Calculated properties

Crystal & Case & Method & Remark & Result \\
\hline
silanol-terminated SiO$_{2}$(101) in the α-cristobalite structure, α$_{OH}$ = 4.9 OH/nm² (single silanols only) & reaction O-Hf(NEtMe)3* + tBuOH → O-Hf(NEtMe)2(OtBu)* + HNEtMe (co-reactant's ligand exchange; following O-H* + Hf(NEtMe)4 → O-Hf(NEtMe)3* + HNEtMe; the grafted Hf is bonded to one O and one OH of the surface), 1.63 nm² cell & rev-vdW-DF2//r²SCAN+rVV10 & not checked against measurements & adsorption energy prior to reaction, negative for binding -0.89 eV; ΔE$_{rxn}$ from the separated reactants to the separated products -0.58 eV; best-site reaction energy including product desorption, from separated reactants to separated products (best of the sites found) -0.79 eV; reaction energy from separated reactants to adsorbed products, before desorption -1.28 eV; desorption energy of the volatile product 0.70 eV \\
underdense amorphous InGaZnO$_{4}$ of density 5.53 g/cm³ & Ga atom (bonded to 4 O; 3.54 Å from the defect) at interstitial H (charge -1; as a hydroxyl; nearest metals Zn at 2.4 Å, Zn at 2.4 Å, Ga at 2.5 Å, In at 2.9 Å and Ga at 2.9 Å) & r²SCAN & not checked against measurements; a learned potential made the glass; metals trap two of the electrons, and in HSE06 such forms are almost never as stable as charge +1; includes a lasting rearrangement of the glass; without the cell's charged background, about 0.2 eV higher per unit of positive charge; with the core hole its sign may differ & Ga 1s binding energy shift in the initial-state approximation, relative to the Ga mean in the pristine film 0.12 eV; initial-state ΔBE(Ga 1s) vs. the same atom without the defect -0.34 eV \\
interstitial O in amorphous In-Ga-O with an In/Ga atomic ratio of 1/5 & mean over sites, Fermi level at the conduction band minimum, against ½O2 & HSE06 (relaxed in HSE06) & a learned potential made the glass; not checked against measurements, and a related check on crystals missed & charged-state formation energy (q = 0) 1.05 eV; charged-state formation energy (q = -1) 0.06 eV; charged-state formation energy (q = -2) -1.71 eV \\
monoclinic HfO$_{2}$ & Ni dopant on a Hf site, charge +1, spin 1/2, about C1 symmetry, nucleus: Ni with 6 O at 1.84 to 2.06 Å, part of the defect, 1.95 Å from the atom with the most spin & r²SCAN on HSE06 geometries & a lower, rearranged state exists; the ground state is unsure & Voronoi spin population of the atom -0.009 electrons \\
the reaction RuF* → Ru* + F* on Ru(0001) precovered with 23.6 B per nm² & 1.02 nm² cell & harmonic transition-state theory on r²SCAN+rVV10//rev-vdW-DF2 & the same calculation in rev-vdW-DF2 missed its lab check on clean surfaces' barriers; the layer has a lower arrangement that the search missed; the search may have missed a lower arrangement of the layer; only an estimate, as no saddle converged & log10(k$_{1}$/s⁻¹), forward step, T = 200 °C 12.2; log10(k$_{1}$/s⁻¹), forward step, T = 300 °C 12.3; log10(k$_{1}$/s⁻¹), forward step, T = 400 °C 12.3 \\
otherwise hydrogen-saturated 2×1 silicon (001) surface & band of the Si-H stretch of SiH bonded to Ge and two Si (one mode per cell) at the reacting site after the step Si2H6(g) → Si2H5* + H* (at the two atoms of one dimer (bare Si and bare Ge)), 2.4 nm² cell & r²SCAN+rVV10 & the product may have lower forms & harm. freq. 2156 cm-1; anharmonicity-corrected wavenumber (Morse model) 2076 cm-1; harmonic frequency with H replaced by D 1551 cm-1 \\
clean Mo(110) surface & C atom (in CO; bonded to O, and to 3 Mo of the surface) of the adsorbed product of the step CoCp(CO)2 → Co(C5H5)(CO)* + CO*, coverage 0.89 per nm² & r²SCAN on r²SCAN+rVV10 geometries & the product may have lower forms & ground-state partial charge on C from Bader analysis 0.02 e; Q$_{Bader}$ of C (final state, incl. core-hole charge) -0.56 e; adsorbate Bader electron gain in the core-hole state (overstates charge transfer) 1.11 \\